Calculated properties

formula, space group, case, theory, length of the most stretched Ni–Ni bond at 10% tensile strain [Å], length of the most stretched Ni–Ni bond at 11.2% tensile strain [Å], length of the most stretched Ni–Ni bond at 11.9% tensile strain [Å], length of the most stretched Ni–Ni bond at 12.2% tensile strain [Å], length of the most stretched Ni–Ni bond at 12.5% tensile strain [Å]
nickel germanide, Pnma, "MnP-type phase, cell edges b < a < c, stretched along [010] with zero transverse and shear stresses", r2SCAN, 2.949, 2.969, 2.981, 3.039, 3.574